Computed values

compound & system & method & remark & result \\
\hline
OSG network (SiCOH) of composition Si$_{32}$C$_{16}$O$_{48}$H$_{32}$ whose bridging units are 25% CH$_2$ & reaction Si-C + HCl → Si-Cl + H-C of one molecule with one Si-C bond, one representative 1.86 Å Si–C bond, first shell of attacked Si: 2 O + 2 C, of leaving C: 2 H + 2 Si at 107°, 110° and 115° from the bond, values for the reacted structure & r2SCAN+rVV10 & the glass is a bond-switching model & Bader atomic charge Q of the attacked silicon centre 3.08 e; q$_{Bader}$(leaving C) -0.73 e; QTAIM charge of the molecule's Cl atom -0.77 e; Bader effective charge of the H atom that undergoes transfer 0.02 e \\
silicon-rich amorphous SiN:H containing 13 at.% hydrogen (modeled as Si$_{52}$N$_{56}$H$_{16}$) & reaction Si-Si + HF → Si-F + H-Si of one molecule with one Si-Si bond, at one 2.6 Å bond picked for a low transition state, with the attacked Si bonded to 2 N and 2 Si, and the leaving Si to 1 N and 3 Si at angles of 109°, 112° and 126° to the bond, before the molecule comes & r2SCAN+rVV10 & the glass is a bond-switching model & Bader atomic charge Q of the attacked silicon centre 1.58 e; q$_{Bader}$(leaving Si) 0.91 e \\
amorphous SiCN:H with a hydrogen content of 39 at.% (simulation cell Si$_{36}$N$_{22}$C$_{28}$H$_{54}$) & reaction Si-H + HF → Si-F + H2 of one molecule with one Si-H bond, at one 1.5 Å bond picked for a low product, with the attacked Si bonded to 1 H, 2 N and 1 C, and the leaving H to 1 Si, with the molecule beside it, before it reacts & r2SCAN+rVV10 & the glass is a bond-switching model & Bader atomic charge Q of the attacked silicon centre 2.94 e; q$_{Bader}$(leaving H) -0.69 e; QTAIM charge of the molecule's F atom -0.78 e; Bader effective charge of the H atom that undergoes transfer 0.72 e \\
amorphous phase of Hf$_2$Si$_2$O$_5$N$_2$ & reaction Si-O + HF → Si-F + H-O of one molecule with one Si-O bond, at one 1.68 Å bond picked as typical, with the attacked Si bonded to 2 O and 2 N, and the leaving O to 1 Si and 2 Hf at angles of 92° and 127° to the bond, before the molecule comes & r2SCAN+rVV10 & a learned potential made the glass & Bader atomic charge Q of the attacked silicon centre 3.15 e; q$_{Bader}$(leaving O) -1.49 e \\
organosilica glass (SiCOH) with equimolar CH3 and Si (model composition Si$_{22}$C$_{22}$O$_{33}$H$_{66}$) & reaction Si-CH3 + H2 → Si-H + CH4 of one molecule with one Si-CH3 bond, at one 1.85 Å bond picked for a low product, with the attacked Si bonded to 3 O and 1 C, and the leaving C to 3 H and 1 Si at angles of 110°, 110° and 113° to the bond, with the molecule beside it, before it reacts & r2SCAN+rVV10 & the glass is a bond-switching model & Bader atomic charge Q of the attacked silicon centre 3.15 e; q$_{Bader}$(leaving C) -0.72 e; Bader charge of the molecule's attacking hydrogen 0.00 e; Bader effective charge of the H atom that undergoes transfer 0.00 e \\
BPSG dielectric containing three boron and two phosphorus atoms per 14 silicon atoms (represented by Si$_{28}$B$_6$P$_4$O$_{75}$) & reaction Si-O + H2O → Si-OH + H-O of one molecule with one Si-O bond, one 1.64 Å bond taken as typical, in a 128° Si–O–Si linkage with 4 O on the attacked Si and 2 Si on the leaving-group O, on reaching the transition state & r2SCAN+rVV10 & the glass is a bond-switching model; a higher saddle may lie on the way & Bader atomic charge Q of the attacked silicon centre 3.27 e; q$_{Bader}$(leaving O) -1.55 e; QTAIM charge of the molecule's O atom -1.39 e; Bader effective charge of the H atom that undergoes transfer 0.68 e \\
phosphosilicate glass with one P to eight Si (modelled as Si32P4O74) & reaction Si-O + HF → Si-F + H-O of one molecule with one Si-O bond, at one 1.6 Å bond picked for a low transition state, with the attacked Si bonded to 4 O, and the leaving O to 2 Si at an angle of 147° to the bond, in the product & r2SCAN+rVV10 & the glass is a bond-switching model; the molecule splits at another bond first & Bader atomic charge Q of the attacked silicon centre 3.27 e; q$_{Bader}$(leaving O) -1.47 e; QTAIM charge of the molecule's F atom -0.86 e; Bader effective charge of the H atom that undergoes transfer 0.67 e \\
amorphous H$_{12}$Si$_{108}$ (a-Si:H, 10 at.% H) & reaction Si-Si + H2O → Si-OH + H-Si of one molecule with one Si-Si bond, at one 2.45 Å bond picked for a low transition state, with the attacked Si bonded to 1 H and 3 Si, and the leaving Si to 4 Si at angles of 109°, 119° and 122° to the bond, in the product & r2SCAN+rVV10 & a learned potential made the glass & Bader atomic charge Q of the attacked silicon centre 1.49 e; q$_{Bader}$(leaving Si) 0.61 e; QTAIM charge of the molecule's O atom -1.45 e; Bader effective charge of the H atom that undergoes transfer -0.64 e \\
amorphous SiO$_2$ (OH/Si = 1/6, modeled as Si$_{36}$O$_{75}$H$_6$) & reaction Si-OH + H2O → Si-OH + H2O of one molecule with one Si-OH bond, at one 1.62 Å bond picked for a low product, with the attacked Si bonded to 4 O, and the leaving O to 1 H and 1 Si at an angle of 116° to the bond, in the product & r2SCAN+rVV10 & the glass is a bond-switching model & Bader atomic charge Q of the attacked silicon centre 3.26 e; QTAIM charge of the molecule's O atom -1.50 e \\
hydrogenated amorphous SiC with 42 atomic percent hydrogen (simulated as Si$_{40}$C$_{44}$H$_{60}$) & reaction Si-Si + HCl → Si-Cl + H-Si of one molecule with one Si-Si bond, at one 2.28 Å bond picked for a low transition state, with the attacked Si bonded to 2 C and 2 Si, and the leaving Si to 3 C and 1 Si at angles of 103°, 112° and 117° to the bond, before the molecule comes & r2SCAN+rVV10 & the glass is a bond-switching model & Bader atomic charge Q of the attacked silicon centre 1.65 e; q$_{Bader}$(leaving Si) 1.74 e \\
hydrogen-free a-SiOC containing 9 at.% carbon (Si$_{42}$C$_{10}$O$_{64}$ cell) & reaction Si-C + HF → Si-F + H-C of one molecule with one Si-C bond, at one 1.89 Å bond picked as typical, with the attacked Si bonded to 3 O and 1 C, and the leaving C to 4 Si at angles of 107°, 114° and 117° to the bond, at the transition state & r2SCAN+rVV10 & the glass is a bond-switching model & Bader atomic charge Q of the attacked silicon centre 3.16 e; q$_{Bader}$(leaving C) -2.46 e; QTAIM charge of the molecule's F atom -0.77 e; Bader effective charge of the H atom that undergoes transfer 0.37 e \\
porous OSG low-k dielectric (SiCOH) with Si:CH3 = 3:2 (represented by Si$_{27}$C$_{18}$O$_{45}$H$_{54}$) & reaction Si-CH3 + H2O → Si-OH + CH4 of one molecule with one Si-CH3 bond, at one 1.84 Å bond picked for a low product, with the attacked Si bonded to 3 O and 1 C, and the leaving C to 3 H and 1 Si at angles of 110°, 111° and 111° to the bond, before the molecule comes & r2SCAN+rVV10 & the glass is a bond-switching model & Bader atomic charge Q of the attacked silicon centre 3.15 e; q$_{Bader}$(leaving C) -0.74 e \\
H-containing amorphous SiOCN (11 at.% H, simulated as Si$_{40}$O$_{40}$N$_{18}$C$_{10}$H$_{14}$) & reaction Si-O + H2 → Si-H + H-O of one molecule with one Si-O bond, at one 1.68 Å bond picked for a low transition state, with the attacked Si bonded to 2 O, 1 N and 1 C, and the leaving O to 2 Si at an angle of 153° to the bond, in the product & r2SCAN+rVV10 & the glass is a bond-switching model & Bader atomic charge Q of the attacked silicon centre 2.89 e; q$_{Bader}$(leaving O) -1.44 e; Bader charge of the molecule's attacking hydrogen -0.64 e; Bader effective charge of the H atom that undergoes transfer 0.62 e \\
hydrogenated amorphous silicon carbonitride (SiCN:H) with 21% H (modelled as Si46N32C26H28) & reaction Si-N + HF → Si-F + H-N of one molecule with one Si-N bond, at one 1.79 Å bond picked as typical, with the attacked Si bonded to 3 N and 1 C, and the leaving N to 3 Si at angles of 116° and 120° to the bond, before the molecule comes & r2SCAN+rVV10 & the glass is a bond-switching model & Bader atomic charge Q of the attacked silicon centre 3.01 e; q$_{Bader}$(leaving N) -2.29 e \\
amorphous Al2SiO5 & reaction Si-O + NH3 → Si-NH2 + H-O of one molecule with one Si-O bond, at one 1.61 Å bond picked as typical, with the attacked Si bonded to 4 O, and the leaving O to 1 Si and 1 Al at an angle of 150° to the bond, with the molecule beside it, before it reacts & r2SCAN+rVV10 & a learned potential made the glass; other bonds change too & Bader atomic charge Q of the attacked silicon centre 3.24 e; q$_{Bader}$(leaving O) -1.64 e; QTAIM charge of the molecule's N atom -1.41 e; Bader effective charge of the H atom that undergoes transfer 0.46 e \\
a-SiOₓ (x = 1.5, Si$_{44}$O$_{66}$ model) & reaction Si-Si + NH3 → Si-NH2 + H-Si of one molecule with one Si-Si bond, at one 2.34 Å bond picked as typical, with the attacked Si bonded to 2 O and 2 Si, and the leaving Si to 4 Si at angles of 96°, 97° and 104° to the bond, in the product & r2SCAN+rVV10 & the glass is a bond-switching model & Bader atomic charge Q of the attacked silicon centre 2.37 e; q$_{Bader}$(leaving Si) 0.81 e; QTAIM charge of the molecule's N atom -1.63 e; Bader effective charge of the H atom that undergoes transfer -0.60 e \\
Si$_{36}$F$_8$O$_{68}$ model of FSG (SiOF) containing 7 atom % F & reaction Si-O + H2 → Si-H + H-O of one molecule with one Si-O bond, after reaction at a typical 1.62 Å bond between the Si under attack (4 O neighbors) and the leaving O (2 Si neighbors, bond angle 150°) & r2SCAN+rVV10 & the glass is a bond-switching model & Bader atomic charge Q of the attacked silicon centre 3.14 e; q$_{Bader}$(leaving O) -1.46 e; Bader charge of the molecule's attacking hydrogen -0.66 e; Bader effective charge of the H atom that undergoes transfer 0.66 e \\
H-containing amorphous SiBCN (8 at.% H, simulated as Si$_{28}$B$_{24}$N$_{54}$C$_8$H$_{10}$) & reaction Si-N + H2O → Si-OH + H-N of one molecule with one Si-N bond, after reaction at one 1.84 Å bond chosen for a low-lying TS, a site with 4 N neighbors on the attacked Si and 3 Si on the leaving N, at 108° and 129° to the bond & r2SCAN+rVV10 & the glass is a bond-switching model & Bader atomic charge Q of the attacked silicon centre 3.12 e; q$_{Bader}$(leaving N) -2.00 e; QTAIM charge of the molecule's O atom -1.45 e; Bader effective charge of the H atom that undergoes transfer 0.45 e \\
amorphous phase of Si$_3$N$_4$ & reaction Si-N + NH3 → Si-NH2 + H-N of one molecule with one Si-N bond, in the pre-reaction complex at one representative 1.74 Å Si–N bond, attacked Si coordinated by 4 N, leaving N by 3 Si at 109° and 130° to that bond & r2SCAN+rVV10 & a learned potential made the glass; other bonds change too & Bader atomic charge Q of the attacked silicon centre 3.09 e; q$_{Bader}$(leaving N) -2.29 e; QTAIM charge of the molecule's N atom -1.48 e; Bader effective charge of the H atom that undergoes transfer 0.44 e \\
normal-density SiO$_2$ continuous random network generated by bond switching & reaction Si-O + NH3 → Si-NH2 + H-O of one molecule with one Si-O bond, product of attack on Si with 4 O ligands, at one bond of length 1.63 Å selected for a low TS, leaving O attached to 2 Si at 133° relative to the bond & r2SCAN+rVV10 & the glass is a bond-switching model & Bader atomic charge Q of the attacked silicon centre 3.22 e; q$_{Bader}$(leaving O) -1.48 e; QTAIM charge of the molecule's N atom -1.64 e; Bader effective charge of the H atom that undergoes transfer 0.67 e \\
amorphous phase of Si$_4$O$_5$N$_2$ & reaction Si-N + H2O → Si-OH + H-N of one molecule with one Si-N bond, at one 1.73 Å bond picked as typical, with the attacked Si bonded to 2 O and 2 N, and the leaving N to 3 Si at angles of 131° and 131° to the bond, before the molecule comes & r2SCAN+rVV10 & a learned potential made the glass & Bader atomic charge Q of the attacked silicon centre 3.19 e; q$_{Bader}$(leaving N) -2.29 e \\
amorphous SiOₓ with x = 1.75 (modelled as Si40O70) & reaction Si-Si + HF → Si-F + H-Si of one molecule with one Si-Si bond, at one 2.37 Å bond picked for a low transition state, with the attacked Si bonded to 3 O and 1 Si, and the leaving Si to 3 O and 1 Si at angles of 107°, 110° and 112° to the bond, with the molecule beside it, before it reacts & r2SCAN+rVV10 & the glass is a bond-switching model & Bader atomic charge Q of the attacked silicon centre 2.44 e; q$_{Bader}$(leaving Si) 2.48 e; QTAIM charge of the molecule's F atom -0.80 e; Bader effective charge of the H atom that undergoes transfer 0.75 e \\
OSG (SiCOH) with one methyl group per three Si atoms (modeled as Si$_{30}$C$_{10}$O$_{55}$H$_{30}$) & reaction Si-CH3 + HF → Si-F + CH4 of one molecule with one Si-CH3 bond, at the saddle point for cleavage of one 1.83 Å bond selected for a low-lying TS, attacked Si coordinated to 3 O and 1 C, departing C to 3 H and 1 Si at 109°, 111° and 113° relative to that bond & r2SCAN+rVV10 & the glass is a bond-switching model & Bader atomic charge Q of the attacked silicon centre 3.20 e; q$_{Bader}$(leaving C) -0.76 e; QTAIM charge of the molecule's F atom -0.79 e; Bader effective charge of the H atom that undergoes transfer 0.49 e \\
amorphous phase of Si$_2$N$_2$O & reaction Si-O + HBr → Si-Br + H-O of one molecule with one Si-O bond, at the TS for a typical Si–O bond with length 1.6 Å and Si–O–Si angle 145°, attacked Si having 3 O and 1 N neighbors, leaving O having 2 Si & r2SCAN+rVV10 & a learned potential made the glass; other bonds change too; the attacked bond doesn't fully break & Bader atomic charge Q of the attacked silicon centre 3.21 e; q$_{Bader}$(leaving O) -1.50 e; QTAIM charge of the molecule's Br atom -0.69 e; Bader effective charge of the H atom that undergoes transfer 0.61 e \\